Computed values

When a neutral Se-on-Mo antisite in trigonal MoWS$_{2}$Se$_{2}$ [P3m1] ((0001) biaxial strain ε = -1.5%, 24-atom cell, relative to the pure elements) is calculated with DFT (r2SCAN) (remark: doubtful: it includes the strain energy of another functional's geometry), the formation energy is 6.73 eV.

We ran DFT (LDA) on trigonal AlScIn$_{2}$As$_{4}$(11-20) [P3m1] (6.3 Å thick) and found that its electron affinity is 4.19 eV.

When CdI2-type RhTe$_{2}$ is calculated with DFT-PBE, the density of states within about 0.2 eV of the Fermi level is 0.531 states/eV per atom and the mean Fermi velocity is 6.484 10⁵ m/s.

We ran DFT-PBE on trigonal B$_{2}$NP(11-20) [P3m1] (5.8 Å thick) and found that its electron affinity is 4.41 eV.

When tetragonal Al$_{3}$Au$_{3}$Ni$_{2}$(110) [P4mm] (9.2 Å thick) is calculated with DFT-PBE (remark: doubtful: it includes the strain energy of another functional's geometry), the surface energy is 0.94 J/m².

We ran PBE+D3 on trigonal Ge$_{2}$Si$_{3}$C$_{3}$Sn$_{2}$ [P3m1] and found that its density of states within about 0.4 eV of the Fermi level is 0.085 states/eV per atom.

We ran DFT-PBEsol on the neutral N vacancy (next to 1 Ge and 3 Mg) in trigonal MgGeN$_{2}$ [P3m1] (-2.25% biaxial epitaxial strain on (0001) (ordered-phase indexing), 36-atom simulation cell) and found that its mean outward shift of the defect site's first shell of neighbours is -0.033 Å and its largest shift of a host atom is 0.093 Å.

We ran DFT-PBEsol on monoclinic PtIrSi$_{2}$(010) [P2$_{1}$/m] (3.5 Å thick) and found that its density of states within about 0.2 eV of the Fermi level is 0.504 states/eV per atom.

When the (10-10) surface of TiReSi [P-62m] (19.5 Å film) is calculated with DFT-PBE, the work function is 4.26 eV.

When the (010) surface of Ga3AlAs4 [Cm] (8.2 Å film) is calculated with PET-MAD-S 1.6 (machine-learned potential), the surface energy is 0.72 J/m².

When a (001) film of Rh (about 12 Å thick, with Pt for the outermost Rh) is calculated with PBE+SOC, the work function is 5.47 eV.

When monoclinic AlGa$_{5}$SbP$_{5}$ [Cm] is calculated with DFT-PBE, the density is 4.061 g/cm³, the mean distance to the nearest neighbour is 2.401 Å, the lattice constant a is 20.64 Å, the lattice constant b is 3.978 Å, the lattice constant c is 6.888 Å and the β of the conventional cell is 109.4 °.

We ran DFT-PBEsol on trigonal Zr$_{3}$C$_{2}$N(10-10) [P-31m] (14.6 Å thick) and found that its density of states within about 0.2 eV of the Fermi level is 0.413 states/eV per atom.

When Ta replacing Nb in trigonal NbWS$_{3}$Te [P3m1] (substituted fraction x = 1/4) is calculated with vdW-DF (remark: doubtful: it includes the strain energy of another functional's geometry), the substitution energy is 0.22 eV.

When cubic HfOS(001) [P2$_{1}$3] (11.3 Å thick) is calculated with DFT-PBEsol, the computed smallest direct gap is 2.151 eV.

We ran DFT-PBE on Sn substituting for Zn in MgZnO2 [P-4m2] (1 in 8) and found that its substitution energy is 1.63 eV.

We ran DFT-PBE on the neutral Ge vacancy in tetragonal Ge$_{2}$SiN$_{4}$ [I-42d] (28-atom supercell) and found that its computed widest gap near the Fermi level is 1.564 eV and its computed gap between filled and empty levels is 0.000 eV.

We ran DFT-PBEsol on monoclinic CoFe$_{4}$(100) [C2/m] (11.4 Å thick) and found that its mean distance to the nearest neighbour is 2.376 Å, its distance between the film's outermost nuclei is 10.13 Å and its shortest distance between two atoms is 2.312 Å.

We ran PET-OMat-S (machine-learned potential) on orthorhombic ZrHfO$_{4}$(010) [Pmmn] (5.3 Å thick) and found that its surface energy is 1.67 J/m².

When antifluorite Li$_{2}$O(111) (5.3 Å thick) is calculated with HSE06@PBE, the electron affinity is 0.98 eV.

When a neutral Li-on-Mg antisite (14-fold site) in trigonal AuLi$_{2}$Mg$_{3}$ [P-3m1] (36-atom host supercell, chemical potentials taken from the elemental phases) is calculated with DFT-PBEsol, the formation energy is 0.19 eV.

When rhombohedral CuCoSi$_{4}$(11-20) [R-3m] (5.8 Å thick) is calculated with DFT-PBE (remark: doubtful: it includes the strain energy of another functional's geometry), the surface energy is 1.27 J/m².

When trigonal SnGe$_{2}$SeTe$_{2}$ [P3m1] is calculated with PET-OMat-S (machine-learned potential), the elastic constant C44 is 21.21 GPa, the Poisson's ratio (Hill average) is 0.256, the longitudinal speed of sound in a polycrystal is 3.006 km/s, the transverse speed of sound in a polycrystal is 1.723 km/s and the elastic Debye temperature is 186.5 K.

We ran DFT-PBEsol on orthorhombic YbH$_{2}$(110) (4.4 Å thick) (remark: 4f levels left out) and found that its ionization potential is 4.37 eV.